First-principles data

rigid-ion Morse (force field) predicts that rutile SnO2 [P42/mnm] (-1% biaxial strain in the (001) plane) has a minimum optical phonon frequency ω_min at the Γ point (imaginary modes negative) of 160.8 cm⁻¹.
PET-MAD-S 1.6 (machine-learned potential) predicts that Ga4AsPSb2 [Pm, monoclinic] has a minimum optical phonon frequency ω_min at the Γ point (imaginary modes negative) of 62.78 cm⁻¹.
MACE-MPA-0 (machine-learned potential) gives In2GaAlO6 [Cm, monoclinic] a minimum optical phonon frequency ω_min at the Γ point (imaginary modes negative) of 75.31 cm⁻¹.
MACE-MPA-0 (machine-learned potential) gives calcite-type MgCO3 (under an applied pressure of 5 GPa) a minimum optical phonon frequency ω_min at the Γ point (imaginary modes negative) of 211.0 cm⁻¹.
PBE+D4 gives a 2D sheet of LiBr (+3.2% in-plane biaxial strain) a minimum optical phonon frequency ω_min at the Γ point (imaginary modes negative) of 64.39 cm⁻¹.
rigid-ion Morse (force field) predicts that BaSrCaMgSn2O8 [P3m1, trigonal] has a minimum optical phonon frequency ω_min at the Γ point (imaginary modes negative) of -174.6 cm⁻¹.
Tersoff (force field) predicts that zinc blende GaAs (under biaxial strain of -1.5% in the (001) plane) has a minimum optical phonon frequency ω_min at the Γ point (imaginary modes negative) of 355.8 cm⁻¹.
PBEsol predicts that YInN2 [R-3m, rhombohedral] (under an applied pressure of 3 GPa) has a minimum optical phonon frequency ω_min at the Γ point (imaginary modes negative) of 114.3 cm⁻¹ and a mean electronic dielectric constant ε_∞ of 8.708.